Relaxed structures from a DFT study of these cases:
- tris(methylcyclopentadienyl)yttrium adsorbed on a full inhibitor layer of butanethiol (bound by BuSH + OH* → C4H9S* + H2O; 3.3 per nm²) on amorphous HfO2 with 6.7 OH per nm²
- the reaction [C4H9S]* + Y(MeCp)3 → MeCp* + [C4H9S]Y(MeCp)2 (Y(MeCp)3 = tris(methylcyclopentadienyl)yttrium) at a full inhibitor layer of butanethiol (bound by BuSH + OH* → C4H9S* + H2O; 3.3 per nm²) on amorphous HfO2 with 6.7 OH per nm²
- the reaction O-H* + Y(MeCp)3 → O-Y(MeCp)2* + MeCpH (Y(MeCp)3 = tris(methylcyclopentadienyl)yttrium) at a full inhibitor layer of butanethiol (bound by BuSH + OH* → C4H9S* + H2O; 3.3 per nm²) on amorphous HfO2 with 6.7 OH per nm²
- tris(methylcyclopentadienyl)yttrium adsorbed on a full inhibitor layer of butanethiol (bound by BuSH + OH* → C4H9S* + H2O; 3.3 per nm²), less one molecule per cell, on amorphous HfO2 with 6.7 OH per nm²
- the reaction O-H* + Y(MeCp)3 → O-Y(MeCp)2* + MeCpH (Y(MeCp)3 = tris(methylcyclopentadienyl)yttrium) at a full inhibitor layer of butanethiol (bound by BuSH + OH* → C4H9S* + H2O; 3.3 per nm²), less one molecule per cell, on amorphous HfO2 with 6.7 OH per nm²
- the reaction [C4H9S]* + Y(MeCp)3 → MeCp* + [C4H9S]Y(MeCp)2 (Y(MeCp)3 = tris(methylcyclopentadienyl)yttrium) at a full inhibitor layer of butanethiol (bound by BuSH + OH* → C4H9S* + H2O; 3.3 per nm²), less one molecule per cell, on amorphous HfO2 with 6.7 OH per nm²

They can include metastable forms and reference structures, such as a clean host or a free molecule. Learned potentials proposed many of the starting structures, and made any amorphous part.

A slab (C30H59Hf28O60S3Y), relaxed in r2SCAN+rVV10 with the first 49 atoms held:
181
Lattice="11.0452 0 0 -0.3012 10.8186 0 0 0 32.5" pbc="T T F"
H 3.936 6.808 6
O 4.147 7.473 6.655
H 0.503 1.544 7.021
H 2.618 3.776 7.005
O 1.034 0.885 7.479
O 1.971 3.436 7.627
H 6.892 8.544 7.691
O 1.544 9.102 7.869
O 9.528 8.735 8.066
Hf 3.057 7.979 8.209
H 4.377 10.627 8.22
O 2.018 6.307 8.3
O 4.565 9.685 8.312
O 6.901 8.257 8.61
Hf -0.088 9.996 8.559
O 10.165 4.413 8.75
Hf 2.333 1.742 8.914
O 4.261 1.958 8.916
Hf 1.026 4.792 8.981
H 6.879 6.044 8.958
O 9.872 0.572 9.287
O 6.962 5.309 9.578
O 7.571 2.533 9.751
Hf 8.725 8.243 9.782
O 1.72 0.124 9.932
Hf 5.617 9.168 10.042
O 1.548 3.061 10.13
Hf 8.717 4.309 10.109
O 3.958 7.954 10.117
Hf 5.618 2.347 10.356
O 9.403 6.454 10.389
O 10.53 9.066 10.431
O 5.564 0.263 10.567
Hf 8.797 1.012 10.78
O 7.66 9.826 10.836
O 0.983 5.385 10.872
O 5.046 4.194 10.951
O 6.887 7.56 10.973
O 9.74 2.813 11.216
Hf 6.206 5.764 11.69
O 1.466 8.172 11.661
Hf 0.733 10.249 11.7
Hf -0.152 6.857 11.828
Hf 0.517 3.438 11.92
O 7.726 4.499 11.956
O 4.279 2.079 12.061
O 6.846 1.814 12.203
Hf 3.387 7.977 12.179
O 5.192 9.052 12.168
O 9.977 0.193 12.257
O 1.016 1.504 12.365
O 4.181 6.151 12.362
O 10.274 5.033 12.604
O 2.801 10.183 12.595
Hf 5.137 0.317 12.681
Hf 7.376 8.712 12.736
Hf 4.023 3.963 12.797
O 9.392 8.12 12.795
O 2.039 4.156 13.185
O 6.813 6.87 13.401
O 6.666 10.452 13.533
Hf 7.389 3.181 13.587
O 5.776 4.378 13.605
O 0.428 9.9 13.709
O 0.385 6.852 13.91
Hf 10.786 1.077 13.997
O -0.023 3.151 14.245
O 8.841 1.784 14.285
O 3.03 8.065 14.264
O 3.774 2.785 14.53
O 4.417 0.159 14.642
Hf 10.255 5.138 14.589
Hf 10.138 8.604 14.741
Hf 2.226 10.077 14.734
O 8.256 4.737 14.836
O 7.886 8.715 14.918
O 6.463 1.909 15.023
O 1.562 1.16 15.086
Hf 1.923 3.362 15.14
Hf 7.89 0.233 15.156
H 4.871 7.498 15.227
Hf 7.476 6.668 15.28
Hf 1.895 6.806 15.423
O 9.583 10.53 15.358
O 3.227 5.186 15.506
O 9.499 6.839 15.599
O 0.91 8.611 15.825
O 0.763 5.035 15.867
O 5.468 7.068 15.864
Hf 4.636 1.728 15.971
H 6.284 3.635 16.443
O 5.363 3.616 16.724
H 9.588 2.621 16.816
O 2.908 2.746 16.952
Hf 4.509 5.522 17.053
H 7.958 3.872 17.164
O 2.99 7.129 17.16
H 1.127 0.28 17.341
S 3.12 10.439 17.261
S 6.763 0.583 17.409
H 0.155 2.961 17.446
H 3.13 8.041 17.467
H 2.406 2.201 17.565
H 10.444 1.376 17.709
C 10.257 2.448 17.665
S 7.073 6.011 17.769
C 7.83 4.388 18.118
C 1.531 10.779 18.109
H 1.085 8.698 18.181
H 9.88 5.022 18.252
H 10.01 9.993 18.315
H 6.883 9.219 18.373
H 7.094 3.82 18.691
C 6.393 10.131 18.725
H 1.984 0.788 18.814
C 9.167 4.42 18.827
C 0.995 9.561 18.843
O 4.103 5.163 18.881
H 5.332 9.913 18.866
C 9.673 2.98 18.966
H 10.063 7.614 19.071
H 4.431 1.916 19.178
H 0.891 4.543 19.179
C 10.569 9.714 19.218
H 8.84 2.338 19.276
H 1.796 7.006 19.541
H 1.601 9.363 19.735
H 10.424 2.916 19.756
H 9.079 4.9 19.806
C 9.978 8.432 19.792
H 8.121 10.726 19.84
H 10.444 10.544 19.926
H 8.921 8.556 20.031
C 7.041 10.659 19.998
C 1.111 4.987 20.14
H 6.987 0.857 20.178
C 4.409 2.162 20.23
C 1.596 6.299 20.332
H 6.432 3.011 20.571
H 6.815 5.127 20.565
H 7.441 6.731 20.686
H 10.499 8.118 20.7
Y 3.569 4.601 20.804
H 4.823 6.992 20.789
H 2.375 1.507 20.881
C 5.459 2.752 20.96
H 6.891 8.756 21.008
H 4.565 9.784 20.994
C 3.326 1.964 21.121
C 6.832 6 21.229
C 6.73 9.814 21.233
C 1.024 4.363 21.407
C 5.454 6.501 21.524
H 0.686 3.357 21.604
C 1.805 6.503 21.714
C 5.314 10.02 21.756
H 2.998 8.306 21.916
H 5.455 0.239 22.05
H 7.446 10.068 22.022
H 8.871 4.146 22.238
C 5.027 2.909 22.302
H 9.521 5.764 22.325
H 1.299 8.498 22.305
C 3.711 2.408 22.411
C 1.468 5.292 22.375
C 2.143 7.804 22.373
C 7.394 5.656 22.571
H 5.12 9.382 22.621
C 8.76 5.106 22.755
C 5.258 6.431 22.866
H 5.616 3.315 23.113
H 1.503 5.13 23.445
H 4.373 6.761 23.395
H 2.356 7.671 23.436
H 1.844 2.366 23.485
C 6.449 5.904 23.508
C 2.916 2.276 23.67
H 8.994 4.952 23.808
H 3.083 1.299 24.136
H 3.195 3.036 24.402
H 6.554 5.74 24.573

A slab (C24H51Hf28O60S3Y), relaxed in r2SCAN+rVV10 with the first 49 atoms held:
167
Lattice="11.0452 0 0 -0.3012 10.8186 0 0 0 32.5" pbc="T T F"
H 3.936 6.808 6
O 4.147 7.473 6.655
H 0.503 1.544 7.021
H 2.618 3.776 7.005
O 1.034 0.885 7.479
O 1.971 3.436 7.627
H 6.892 8.544 7.691
O 1.544 9.102 7.869
O 9.528 8.735 8.066
Hf 3.057 7.979 8.209
H 4.377 10.627 8.22
O 2.018 6.307 8.3
O 4.565 9.685 8.312
O 6.901 8.257 8.61
Hf -0.088 9.996 8.559
O 10.165 4.413 8.75
Hf 2.333 1.742 8.914
O 4.261 1.958 8.916
Hf 1.026 4.792 8.981
H 6.879 6.044 8.958
O 9.872 0.572 9.287
O 6.962 5.309 9.578
O 7.571 2.533 9.751
Hf 8.725 8.243 9.782
O 1.72 0.124 9.932
Hf 5.617 9.168 10.042
O 1.548 3.061 10.13
Hf 8.717 4.309 10.109
O 3.958 7.954 10.117
Hf 5.618 2.347 10.356
O 9.403 6.454 10.389
O 10.53 9.066 10.431
O 5.564 0.263 10.567
Hf 8.797 1.012 10.78
O 7.66 9.826 10.836
O 0.983 5.385 10.872
O 5.046 4.194 10.951
O 6.887 7.56 10.973
O 9.74 2.813 11.216
Hf 6.206 5.764 11.69
O 1.466 8.172 11.661
Hf 0.733 10.249 11.7
Hf -0.152 6.857 11.828
Hf 0.517 3.438 11.92
O 7.726 4.499 11.956
O 4.279 2.079 12.061
O 6.846 1.814 12.203
Hf 3.387 7.977 12.179
O 5.192 9.052 12.168
O 9.987 0.197 12.253
O 1.022 1.511 12.375
O 4.179 6.147 12.365
O 10.278 5.029 12.605
O 2.805 10.185 12.582
Hf 5.129 0.31 12.675
Hf 7.38 8.712 12.73
Hf 4.024 3.957 12.806
O 9.401 8.123 12.784
O 2.039 4.15 13.204
O 6.824 6.867 13.392
O 6.661 10.45 13.525
Hf 7.395 3.179 13.587
O 5.773 4.37 13.617
O 0.438 9.916 13.711
O 0.396 6.849 13.903
Hf 10.796 1.089 14.006
O 8.845 1.787 14.259
O -0.015 3.158 14.269
O 3.028 8.077 14.26
O 4.411 0.169 14.633
O 3.764 2.775 14.556
Hf 10.262 5.136 14.592
Hf 10.146 8.611 14.731
Hf 2.226 10.08 14.733
O 8.265 4.741 14.824
O 7.907 8.725 14.896
Hf 7.9 0.219 15.139
O 1.563 1.183 15.126
O 6.481 1.914 15.062
Hf 1.931 3.385 15.167
H 4.918 7.621 15.2
Hf 7.501 6.675 15.27
O 9.594 10.533 15.346
Hf 1.892 6.814 15.422
O 3.224 5.186 15.512
O 9.513 6.847 15.585
O 5.51 7.178 15.832
O 0.909 8.612 15.822
O 0.763 5.046 15.885
Hf 4.651 1.715 15.981
H 6.216 3.645 16.406
O 5.296 3.631 16.694
H 9.272 2.415 16.766
Hf 4.566 5.622 16.997
O 2.863 2.701 17.113
H 7.798 3.82 17.136
O 3.021 7.163 17.127
S 3.089 10.411 17.221
S 6.686 0.338 17.338
H 2.306 1.941 17.336
H 10.884 2.581 17.447
H 3.151 8.072 17.445
H 1.042 0.078 17.459
C 9.888 2.162 17.635
H 9.989 1.076 17.657
S 7.096 6.022 17.739
H 6.566 8.821 17.897
C 7.666 4.33 18.093
C 1.538 10.657 18.167
H 1.149 8.563 18.304
H 9.738 4.764 18.376
C 6.252 9.707 18.451
H 6.842 3.864 18.626
H 0.455 3.958 18.726
H 5.187 9.603 18.66
H 1.977 0.691 18.847
O 4.22 5.216 18.802
C 9.292 2.697 18.93
C 8.948 4.192 18.869
H 10.12 9.78 18.85
C 1.174 9.424 18.975
H 6.156 2.111 19.133
H 8.381 2.134 19.153
H 1.666 6.264 19.219
H 8.127 9.83 19.473
C -0.19 9.567 19.635
H 4.185 0.399 19.652
C 0.888 4.235 19.669
H 10.373 7.455 19.72
H 1.948 9.227 19.728
C 7.066 9.882 19.724
H 9.972 2.504 19.756
Y 3.367 3.618 19.819
H 8.842 4.609 19.875
C 1.518 5.465 19.93
C 5.527 2.14 20.006
H 7.186 0.058 20.141
C 4.466 1.239 20.272
H 6.753 7.83 20.331
H -0.197 10.438 20.304
C 10.452 8.311 20.394
C 0.991 3.426 20.832
C 6.722 8.829 20.781
H 4.545 8.998 20.755
H 9.49 8.434 20.892
H 0.601 2.426 20.967
C 5.608 3.044 21.083
H 6.305 3.866 21.177
C 2.04 5.428 21.244
H 0.148 8.056 21.155
H 3.682 6.801 21.269
H 2.2 0.246 21.526
C 3.896 1.568 21.522
H 7.501 8.845 21.549
C 5.379 9.068 21.459
C 1.697 4.172 21.8
C 2.842 6.504 21.9
H 5.345 10.065 21.904
C 4.595 2.698 22.012
H 2.246 7.404 22.081
C 2.832 0.793 22.23
H 5.202 8.334 22.246
H 2.187 1.435 22.833
H 1.938 3.848 22.802
H 3.274 0.052 22.905
H 3.239 6.175 22.862
H 4.407 3.193 22.955

A slab (C12H38Hf28O60S3), relaxed in r2SCAN+rVV10 with the first 49 atoms held:
141
Lattice="11.0452 0 0 -0.3012 10.8186 0 0 0 30" pbc="T T F"
H 3.936 6.808 6
O 4.147 7.473 6.655
H 0.503 1.544 7.021
H 2.618 3.776 7.005
O 1.034 0.885 7.479
O 1.971 3.436 7.627
H 6.892 8.544 7.691
O 1.544 9.102 7.87
O 9.528 8.735 8.066
Hf 3.057 7.979 8.209
H 4.377 10.627 8.22
O 2.018 6.307 8.3
O 4.565 9.685 8.312
O 6.901 8.257 8.61
Hf -0.088 9.996 8.559
O 10.165 4.413 8.75
Hf 2.333 1.742 8.914
O 4.261 1.958 8.916
Hf 1.026 4.792 8.981
H 6.879 6.044 8.958
O 9.872 0.572 9.287
O 6.962 5.309 9.578
O 7.571 2.533 9.751
Hf 8.725 8.243 9.782
O 1.72 0.124 9.932
Hf 5.617 9.168 10.042
O 1.548 3.061 10.13
Hf 8.717 4.309 10.109
O 3.958 7.954 10.117
Hf 5.618 2.347 10.356
O 9.403 6.454 10.389
O 10.53 9.066 10.431
O 5.564 0.263 10.567
Hf 8.797 1.012 10.78
O 7.66 9.826 10.836
O 0.983 5.385 10.872
O 5.046 4.194 10.951
O 6.887 7.56 10.973
O 9.74 2.813 11.216
Hf 6.206 5.764 11.69
O 1.466 8.172 11.661
Hf 0.733 10.249 11.7
Hf -0.152 6.857 11.828
Hf 0.517 3.438 11.92
O 7.726 4.499 11.956
O 4.279 2.079 12.061
O 6.846 1.814 12.203
Hf 3.387 7.977 12.179
O 5.192 9.052 12.168
O 9.958 0.19 12.268
O 0.997 1.499 12.356
O 4.179 6.15 12.36
O 10.277 5.031 12.608
O 2.802 10.188 12.586
Hf 5.123 0.313 12.679
Hf 7.381 8.712 12.733
Hf 4.026 3.962 12.804
O 9.402 8.117 12.786
O 2.042 4.125 13.182
O 6.823 6.866 13.392
O 6.658 10.45 13.539
Hf 7.386 3.181 13.595
O 5.776 4.383 13.621
O 0.423 9.9 13.713
O 0.4 6.845 13.904
Hf 10.768 1.076 13.996
O 8.838 1.806 14.307
O -0.029 3.147 14.261
O 3.034 8.072 14.266
O 3.793 2.759 14.531
O 4.419 0.144 14.649
Hf 10.277 5.129 14.589
Hf 10.129 8.611 14.736
Hf 2.218 10.084 14.749
O 8.272 4.742 14.833
O 7.902 8.698 14.884
O 1.569 1.175 15.051
O 6.462 1.92 15.051
Hf 1.931 3.318 15.14
Hf 7.859 0.247 15.156
H 4.874 7.489 15.153
Hf 7.495 6.67 15.269
O 3.3 5.207 15.399
Hf 1.889 6.828 15.419
O 9.565 10.537 15.352
O 9.517 6.835 15.593
O 0.822 5.032 15.849
O 5.46 7.048 15.795
O 0.904 8.591 15.828
Hf 4.617 1.697 15.991
H 6.327 3.573 16.569
O 5.398 3.562 16.829
O 2.883 2.713 16.942
Hf 4.521 5.494 16.907
O 3.033 7.095 17.173
S 2.973 10.453 17.243
H 8.131 3.951 17.303
H 0.574 10.745 17.285
S 6.236 10.734 17.307
H 3.171 8.021 17.446
H 10.395 3.231 17.688
H 3.036 3.331 17.689
H 9.896 5.714 17.736
S 7.04 6.05 17.765
C 1.663 0.03 18.032
C 8.108 4.617 18.172
H 1.714 1.081 18.316
H 7.623 1.87 18.278
C 9.536 5.031 18.508
C 10.485 3.833 18.605
H 0.469 4.204 18.608
O 3.623 4.796 18.552
C 7.168 0.962 18.679
H 0.988 8.909 18.857
H 7.627 4.09 18.996
H 2.98 5.32 19.034
H 5.326 1.967 19.126
H 7.949 0.382 19.171
C 1.083 9.938 19.219
H 9.542 5.592 19.449
C 6.034 1.303 19.637
H 0.1 10.217 19.623
H 10.962 2.114 19.841
H 9.25 2.522 19.833
C 10.256 2.946 19.822
H 5.483 0.387 19.872
H 3.084 9.652 19.949
H 2.949 1.292 20.191
C 2.121 10.002 20.337
H 7.049 2.887 20.705
H 10.384 3.513 20.748
C 2.591 0.575 20.935
C 6.497 1.969 20.933
H 1.83 9.299 21.124
H 8.291 0.795 21.347
H 1.643 0.951 21.33
H 5.607 2.287 21.483
H 3.312 0.568 21.754
C 7.346 1.067 21.822
H 6.816 0.141 22.056
H 7.588 1.561 22.764

A slab (C14H36Hf28O60S2), relaxed in r2SCAN+rVV10 with the first 49 atoms held:
140
Lattice="11.0452 0 0 -0.3012 10.8186 0 0 0 32.5" pbc="T T F"
H 3.936 6.808 6
O 4.147 7.473 6.655
H 0.503 1.544 7.021
H 2.618 3.776 7.005
O 1.034 0.885 7.479
O 1.971 3.436 7.627
H 6.892 8.544 7.691
O 1.544 9.102 7.869
O 9.528 8.735 8.066
Hf 3.057 7.979 8.209
H 4.377 10.627 8.22
O 2.018 6.307 8.3
O 4.565 9.685 8.312
O 6.901 8.257 8.61
Hf -0.088 9.996 8.559
O 10.165 4.413 8.75
Hf 2.333 1.742 8.914
O 4.261 1.958 8.916
Hf 1.026 4.792 8.981
H 6.879 6.044 8.958
O 9.872 0.572 9.287
O 6.962 5.309 9.578
O 7.571 2.533 9.751
Hf 8.725 8.243 9.782
O 1.72 0.124 9.932
Hf 5.617 9.168 10.042
O 1.548 3.061 10.13
Hf 8.717 4.309 10.109
O 3.958 7.954 10.117
Hf 5.618 2.347 10.356
O 9.403 6.454 10.389
O 10.53 9.066 10.431
O 5.564 0.263 10.567
Hf 8.797 1.012 10.78
O 7.66 9.826 10.836
O 0.983 5.385 10.872
O 5.046 4.194 10.951
O 6.887 7.56 10.973
O 9.74 2.813 11.216
Hf 6.206 5.764 11.69
O 1.466 8.172 11.661
Hf 0.733 10.249 11.7
Hf -0.152 6.857 11.828
Hf 0.517 3.438 11.92
O 7.726 4.499 11.956
O 4.279 2.079 12.061
O 6.846 1.814 12.203
Hf 3.387 7.977 12.179
O 5.192 9.052 12.168
O 9.984 0.188 12.246
O 1.011 1.505 12.363
O 4.181 6.151 12.355
O 10.277 5.03 12.616
O 2.805 10.199 12.59
Hf 5.138 0.32 12.678
Hf 7.375 8.706 12.744
Hf 4.023 3.963 12.797
O 9.397 8.123 12.791
O 2.035 4.13 13.193
O 6.854 6.848 13.418
O 6.669 10.451 13.539
Hf 7.396 3.189 13.57
O 5.778 4.387 13.595
O 0.421 9.898 13.713
O 0.383 6.849 13.915
Hf 10.776 1.068 13.989
O 8.834 1.781 14.239
O 2.956 8.081 14.238
O -0.036 3.137 14.265
O 3.79 2.789 14.536
O 4.432 0.18 14.639
Hf 10.269 5.126 14.605
Hf 10.128 8.613 14.741
Hf 2.23 10.094 14.733
O 8.256 4.726 14.887
O 7.882 8.693 14.899
O 6.453 1.934 14.97
O 1.564 1.163 15.074
Hf 1.921 3.32 15.147
Hf 7.858 0.262 15.16
Hf 7.501 6.653 15.293
Hf 1.874 6.853 15.417
O 9.551 10.538 15.351
O 3.228 5.196 15.47
O 9.518 6.834 15.602
O 0.788 5.02 15.863
O 0.891 8.617 15.851
Hf 4.682 1.742 15.971
O 5.583 6.763 16.056
H 6.367 3.749 16.468
H 8.656 1.939 16.597
O 5.452 3.672 16.766
H 5.717 7.446 16.764
O 2.935 2.676 16.931
Hf 4.325 5.417 17.065
S 3.276 10.345 17.146
O 2.984 7.102 17.205
S 6.834 0.506 17.508
H 3.176 8.025 17.453
C 8.147 1.803 17.568
H 10.959 2.226 17.575
H 8.277 8.3 17.574
H 7.656 2.759 17.747
H 2.943 3.198 17.762
H 8.718 5.67 17.962
C 7.563 7.583 17.96
H 1.06 10.107 17.978
C 7.783 6.188 18.144
H 9.983 3.532 18.231
H 2.04 0.879 18.351
C 1.941 10.627 18.361
H 9.576 0.522 18.55
C 10.372 2.53 18.453
C 6.314 7.903 18.519
C 9.21 1.551 18.622
O 3.377 4.621 18.635
H 5.875 8.889 18.566
C 6.685 5.654 18.863
C 5.755 6.713 19.046
H 5.98 3.599 19.15
H 2.888 5.029 19.349
H 3.904 1.838 19.385
H 1.109 3.212 19.493
H 8.759 1.655 19.615
H 7.658 3.902 19.614
C 6.657 4.337 19.584
C 0.225 2.599 19.679
H 4.882 6.666 19.686
H 2.377 9.027 19.724
C 2.31 10.121 19.75
H 4.449 10.344 19.722
H 0.566 1.604 19.972
C 3.604 10.693 20.324
C 3.935 1.395 20.384
H 1.475 10.36 20.421
H 10.733 3.027 20.529
H 6.338 4.49 20.618
H 3.084 1.792 20.945
H 4.849 1.751 20.864
H 3.75 10.281 21.327

A molecule (C16H23SY), relaxed in r2SCAN+rVV10:
41
C16H23SY
C 2.927 -2.321 0.427
C 2.631 -1.871 -0.997
C 1.159 -1.528 -1.211
C 0.826 -1.116 -2.64
S -0.962 -0.818 -2.94
H 3.983 -2.559 0.561
H 2.67 -1.541 1.148
H 2.348 -3.211 0.683
H 2.905 -2.661 -1.703
H 3.245 -1.002 -1.255
H 0.529 -2.376 -0.924
H 0.949 -0.711 -0.486
H 1.124 -1.93 -3.305
H 1.412 -0.24 -2.928
Y -1.173 0.438 -0.651
C -2.981 0.578 1.252
C -2.07 -0.414 1.681
C -1.2 -0.362 2.898
C -2.19 -1.508 0.783
C -3.175 -1.196 -0.182
C -3.656 0.101 0.1
H -3.137 1.535 1.729
H -0.942 0.664 3.166
H -0.27 -0.919 2.757
H -1.707 -0.804 3.76
H -1.634 -2.434 0.844
H -3.471 -1.823 -1.008
H -4.422 0.629 -0.451
C -0.424 2.63 0.613
C 0.792 2.049 0.188
C 1.901 1.562 1.068
C 0.813 2.111 -1.23
C -0.376 2.728 -1.673
C -1.15 3.042 -0.532
H -0.737 2.748 1.641
H 2.583 0.906 0.523
H 1.53 1.018 1.939
H 2.494 2.4 1.444
H 1.621 1.764 -1.859
H -0.651 2.904 -2.702
H -2.113 3.535 -0.529
